First-principles data

According to r2SCAN, Sn4PbAs2 (P1) (remark: doubtful: it includes the strain energy of another functional's geometry) has a formation energy of 0.00 eV per atom.

According to r2SCAN, HfCr3C2N2 (R-3m, no. 166) (remark: not the ground state; doubtful) has a formation energy of -0.55 eV per atom.

At the rSCAN level, RbIn2TlSe4 (P-6m2, no. 187) shows a formation energy of -0.82 eV per atom.

At the r2SCAN level, Ba2Cr4As4N (Pmmm, no. 47) (no spin) shows a lattice constant a of 3.821 Å, a lattice constant b of 7.034 Å, a lattice constant c of 7.809 Å, a density of 6.300 g/cm³ and a mean distance to the nearest neighbour of 2.385 Å.

According to r²SCAN+rVV10, NO2 (P21/c) has a computed smallest direct gap of 2.891 eV.

According to HSE06, Zr3Co2Ga3 (P-62m, no. 189) (+6.75% shear strain between [1-100] and [0001]) has a density of states within about 0.2 eV of the Fermi level of 0.269 states/eV per atom.

According to r2SCAN, TiFe2Ga5 (I4/mmm, no. 139) has a density of states within about 0.2 eV of the Fermi level of 0.387 states/eV per atom, a spin polarisation near the Fermi level of -9.10 % and a largest spin moment on one atom of 2.604 μB.

At the LDA level, Ti2TaAl3 (Cmmm, no. 65) shows a reflectance at 589 nm of 52.35 %, a refractive index at 589 nm of 3.116, an extinction coefficient at 589 nm of 3.036, a refractive index at 193 nm of 1.820 and an extinction coefficient at 193 nm of 2.919.